DFT results

## AlAs (F-43m) at a substitutional C doping level of 3.4×10²⁰ cm⁻³ (As-site dopant fraction x = 1.56%), periodic dopants in charge state q = 0, undoped lattice parameters from r2SCAN, w/o SOC
TASK on r2SCAN geometries results
remark: the same calculation in HSE06 missed its lab check
calculated dopant-induced band-gap change ΔEg between host-derived band edges: -0.019 eV

## InN in the P63mc structure containing 4.5×10²⁰ sulfur impurities per cubic centimeter on 1.39% of the nitrogen lattice positions, periodic dopants in charge state q = 0, undoped lattice parameters from r2SCAN, w/o SOC
LAK on r2SCAN geometries results
remark: the same calculation in HSE06 missed its lab check
calculated dopant-induced band-gap change ΔEg between host-derived band edges: 0.021 eV

## Zn-doped InAlP₂ (P-4m2, 3.12% of In sites substituted, 3.4×10²⁰ cm⁻³), chemically ordered alloy, periodic neutral impurities, r2SCAN lattice of the undoped host, spin-orbit coupling neglected
LAK on r2SCAN geometries results
remark: the same calculation in HSE06 missed its lab check
calculated dopant-induced band-gap change ΔEg between host-derived band edges: -0.019 eV

## BAs:C (F-43m, [C] = 2.3×10²¹ cm⁻³, 6.25% of the As sublattice), periodic dopants in charge state q = 0, undoped lattice parameters from r2SCAN, w/o SOC
LAK on r2SCAN geometries results
remark: the same calculation in HSE06 missed its lab check
calculated dopant-induced band-gap change ΔEg between host-derived band edges: -0.006 eV

## AlAs:Si (F-43m, [Si] = 1.4×10²¹ cm⁻³, 6.25% of the As sublattice), periodic dopants in charge state q = 0, undoped lattice parameters from r2SCAN, w/o SOC
LAK on r2SCAN geometries results
remark: the same calculation in HSE06 missed its lab check
calculated dopant-induced band-gap change ΔEg between host-derived band edges: -0.180 eV

## Zn₂SnO₄ (P₄₁₂₂) doped with Zr on 6.25% of the Sn sites (7.7×10²⁰ cm⁻³), periodic dopants in charge state q = 0, undoped lattice parameters from r2SCAN, w/o SOC
DFT (r2SCAN) results
remark: the same calculation in HSE06 missed its lab check
calculated dopant-induced band-gap change ΔEg between host-derived band edges: 0.088 eV

## BP:S (F-43m, [S] = 2.7×10²¹ cm⁻³, 6.25% of the P sublattice), periodic dopants in charge state q = 0, undoped lattice parameters from r2SCAN, w/o SOC
TASK on r2SCAN geometries results
remark: the same calculation in HSE06 missed its lab check
calculated dopant-induced band-gap change ΔEg between host-derived band edges: 0.013 eV

## cadmium-doped γ-InSe, R3m, with Cd substituting for 6.25% of the In atoms (1.1×10²¹ /cm³), no SOC, bulk layered, periodic neutral dopants at the undoped r2SCAN+rVV10 lattice constants, 3m site beside 3 Se and 1 In, lower half of the layer in z
HSE06 on r2SCAN+rVV10 geometries results
remark: this method missed its lab check; another form is close in energy, and other methods may prefer it
calculated dopant-induced band-gap change ΔEg between host-derived band edges: -0.113 eV

## substitutionally Zr-doped Zn₂SnO₄ (P₄₁₂₂) (12.5% of Sn sites, 1.5×10²¹ cm⁻³), periodic dopants in charge state q = 0, undoped lattice parameters from r2SCAN, w/o SOC
LAK on r2SCAN geometries results
remark: the same calculation in HSE06 missed its lab check
calculated dopant-induced band-gap change ΔEg between host-derived band edges: 0.179 eV

## InAs (F-43m) at a substitutional Al doping level of 5.6×10²⁰ cm⁻³ (In-site dopant fraction x = 3.12%), ordered doping with neutral centers, lattice parameters constrained to undoped r2SCAN+rVV10 values, excluding spin-orbit coupling
LAK on r2SCAN geometries results
remark: the same calculation in HSE06 missed its lab check
calculated dopant-induced band-gap change ΔEg between host-derived band edges: 0.024 eV

## Be-doped GaAlAs₂ (P-4m2, 3.12% of Ga sites substituted, 3.4×10²⁰ cm⁻³), chemically ordered alloy, periodic neutral impurities, r2SCAN lattice of the undoped host, spin-orbit coupling neglected
DFT (r2SCAN) results
remark: the same calculation in HSE06 missed its lab check
calculated dopant-induced band-gap change ΔEg between host-derived band edges: 0.006 eV

## AlAs (F-43m) with C on 3.12% of the As sites (6.8×10²⁰ cm⁻³), periodic array of neutral dopants, at the undoped r2SCAN lattice, no spin-orbit coupling
TASK on r2SCAN geometries results
remark: the same calculation in HSE06 missed its lab check
calculated dopant-induced band-gap change ΔEg between host-derived band edges: -0.036 eV